## an O vacancy with added F near the interface of amorphous La2O3 on amorphous SiO2, 2.4 Å into the amorphous La2O3 from interface 1
TASK results
remark: one site in one model; the glass itself may hold the carrier; includes a wider rearrangement of the stack; the same calculation in HSE06 missed its lab check
(0/-1) charge transition level above the VBM of amorphous La2O3: 4.31 eV

## near-interface oxygen vacancy in a-La2O3/a-HfO2, at a depth of 1.3 Å in amorphous HfO2 from interface 1, with 3 Hf and 1 La nearest neighbors
TASK results
remark: one site in one model; not converged with the cell's size; the same calculation in HSE06 missed its lab check
(0/-2) charge transition level above the VBM of amorphous La2O3: 3.73 eV